the gas-phase dissociation CrO2Cl2⁻ → CrO2Cl⁻ + Cl / ωB97M-V//ωB97X-D3(BJ) (remark: not checked against measurements; unsure, as CCSD(T) disagrees; the double hybrid and the other functionals disagree) / ΔE<sub>diss</sub>(0 K): 3.32 eV
unimolecular decomposition of BiF⁻ to Bi and F⁻ in vacuum / ωB97M-V//ωB97X-D3(BJ) (remark: not checked against measurements) / ΔE<sub>diss</sub>(0 K): 2.09 eV
gas-phase dissociation SiF3(StBu)⁺ → SiF3 + StBu⁺ (rearranged) / ωB97M-V//ωB97X-D3(BJ) (remark: not checked against measurements) / ΔE<sub>diss</sub>(0 K): 1.05 eV
the gas-phase dissociation Zr(CH2tBu)Cl3⁻ → ZrCl3 + CH2tBu⁻ / ωB97M-V//ωB97X-D3(BJ) (remark: not checked against measurements) / ΔE<sub>diss</sub>(0 K): 4.08 eV
gas-phase dissociation HfCl3(dmp)⁺ → HfCl2(dmp)⁺ + Cl, dmp: 3-dimethylaminopropyl / ωB97M-V//ωB97X-D3(BJ) (remark: not checked against measurements) / ΔE<sub>diss</sub>(0 K): 2.56 eV
WOF⁻ formation by gas-phase elimination of atomic O from WO<sub>2</sub>F⁻ / ωB97M-V//ωB97X-D3(BJ) (remark: not checked against measurements; a ground state's spin is unsure) / ΔE<sub>diss</sub>(0 K): 7.71 eV
gas-phase dissociation HiPr-fmd⁺ → (CH3)2CHNHCHNC(CH3)2 + H⁺, parent molecule: N,N'-diisopropylformamidine / ωB97M-V//ωB97X-D3(BJ) (remark: not checked against measurements) / ΔE<sub>diss</sub>(0 K): 9.18 eV
gas-phase dissociation SnCl(OEt)⁺ → Sn(OEt)⁺ + Cl / ωB97M-V//ωB97X-D3(BJ) (remark: not checked against measurements) / ΔE<sub>diss</sub>(0 K): 1.37 eV
reaction AgH⁺(g) → Ag⁺(g) + H(g) / ωB97M-V//ωB97X-D3(BJ) (remark: not checked against measurements) / ΔE<sub>diss</sub>(0 K): 0.44 eV
the gas-phase dissociation MoCl2(NH2)⁺ → MoCl2⁺ + NH2 / ωB97M-V//ωB97X-D3(BJ) (remark: not checked against measurements) / ΔE<sub>diss</sub>(0 K): 3.98 eV
gas-phase dissociation Ir(EtCp)(C2H4)2⁻ → Ir(C2H4)2 + EtCp⁻ / ωB97M-V//ωB97X-D3(BJ) (remark: not checked against measurements; the ion is at best metastable) / ΔE<sub>diss</sub>(0 K): 1.52 eV
unimolecular decomposition HNSi⁻ → Si⁻ + NH in vacuum, parent molecule: iminosilylene / ωB97M-V//ωB97X-D3(BJ) (remark: not checked against measurements; more diffuse functions might bind the anion more; the ion is at best metastable) / ΔE<sub>diss</sub>(0 K): 5.00 eV